BaHCl(001) [P4/nmm] on MnF2(100) [P42/mnm]; r2SCAN+rVV10 with HSE06 band edges; valence band discontinuity ΔEv (positive if higher in BaHCl): 0.28 eV; conduction band discontinuity ΔEc (positive if higher in BaHCl): -0.11 eV
Si(110) [Fd-3m] on CuGaS2(110) [I-42d]; r2SCAN+rVV10 with dielectric-dependent hybrid r2SCAN band edges (remark: not checked against measurements); valence band discontinuity ΔEv (positive if higher in Si): 0.89 eV; conduction band discontinuity ΔEc (positive if higher in Si): -0.28 eV